Computed values

Compound & Symmetry & Case & Functional & Remark & Substitution energy [eV] \\
\hline
orthorhombic iron pernitride & Pnnm & $\mathrm{Zn_{Fe}}$ center, 1/8 substitution & DFT-PBEsol & - & 1.44 \\
rhombohedral Sn$_2$GeSi$_3$N$_8$ & R3m & $\mathrm{Bi_{Sn}}$ center (4-fold site), 1/4 substitution & DFT-PBEsol & doubtful & 2.99 \\
A15 Nb$_3$Ir & - & $\mathrm{Co_{Nb}}$ center, 1/24 substitution & rev-vdW-DF2 & doubtful: it includes the strain energy of another functional's geometry & 0.93 \\
Ca4Bi6O13 & Pm & Ba substituting for Ca, 1 in 8 & DFT-HSE06 & - & 0.84 \\
monoclinic La$_2$Zr$_2$GeO$_9$ & C2/m & $\mathrm{F_{O}}$ center (site 7 of 7), 1/18 substitution & DFT-r2SCAN & - & 1.08 \\
cubic FeCo$_2$Ga & Fm$\bar{3}$m & $\mathrm{Ta_{Ga}}$ center, 1/8 substitution & MACE-MPA-0 (machine-learned potential) & - & 0.76 \\
orthorhombic ZnGaNO & Pca2$_1$ & $\mathrm{Se_{N}}$ center, 1/8 substitution & r²SCAN+rVV10 & doubtful & 2.33 \\
orthorhombic Sr$_5$Bi$_3$O & Fmmm & $\mathrm{Sn_{Bi}}$ center (9-fold site), 1/12 substitution & DFT-r2SCAN & - & 0.61 \\